{"formula": "rhombohedral GeBi2Te4", "sg": "R-3m, rhombohedral", "case": "free-standing 2D crystal, N = 2 layers", "xc": "rev-vdW-DF2", "ionization potential [eV]": 5.04}
{"formula": "trigonal SrCd2Sb2", "sg": "P-3m1, trigonal", "xc": "GGA-PBEsol", "energy of formation [eV per atom]": -0.50}
{"formula": "monoclinic Cd2Zn8Te3S3Se4", "sg": "Pm, monoclinic", "xc": "PET-OMat-S (machine-learned potential)", "shear modulus (Hill average) [GPa]": 22.90, "Young's modulus (Hill average) [GPa]": 59.68, "highest zone-centre vibration of the computed cell [cm⁻¹]": 285.8, "energy of mixing from CdZn4S3Se2 and CdZn4Te3Se2 in the Cm structure [meV/atom]": 8.525, "Poisson's ratio (Hill average)": 0.303, "longitudinal speed of sound in a polycrystal [km/s]": 4.008}
{"formula": "monoclinic Ga6TeSe5", "sg": "Cm, monoclinic", "case": "free-standing 2D crystal, 1L", "xc": "r2SCAN+D3(BJ)", "remark": "doubtful", "cleavage energy [J/m²]": 0.26}
{"formula": "rhombohedral InGaS3", "sg": "R32, rhombohedral", "xc": "GGA-PBEsol", "elastic constant C13 [GPa]": 54.07, "elastic constant C33 [GPa]": 131.4, "elastic constant C44 [GPa]": 20.63, "Poisson's ratio (Hill average)": 0.356, "longitudinal speed of sound in a polycrystal [km/s]": 5.134, "transverse speed of sound in a polycrystal [km/s]": 2.428}
{"formula": "In5GaAs6", "sg": "Cm", "xc": "GGA-PBE", "lowest optical phonon at the zone centre (negative if imaginary) [cm⁻¹]": 43.94}
{"formula": "monoclinic In5P3As2", "sg": "Cm, monoclinic", "case": "arsenic-site germanium (site 2 of 2), 1 in every 6 substituted", "xc": "GGA-PBE", "substitution energy [eV]": 1.27}
{"formula": "Rb2PdC2", "sg": "P-3m1", "case": "(11-20) surface, 10.7 Å film", "xc": "GGA-PBEsol", "electron affinity [eV]": 1.21}
{"formula": "trigonal InGaN2 (11-20) surface", "sg": "P3m1, trigonal", "case": "t_film = 8.4 Å", "xc": "HSE06@PBE", "ionization potential [eV]": 6.14}
{"formula": "InGaS2", "sg": "R3m", "xc": "PBE+D3(BJ)", "hole mass (harmonic mean over directions) [m_e]": 0.296}
{"formula": "PtAs2", "sg": "P-3m1", "xc": "PBE+D3(BJ)", "density of states within about 0.4 eV of the Fermi level [states/eV per atom]": 0.430}
{"formula": "tetragonal CsLiTeO4 (100) surface", "sg": "I-4, tetragonal", "case": "t_film = 6.0 Å", "xc": "HSE06@PBE", "electron affinity [eV]": 2.74}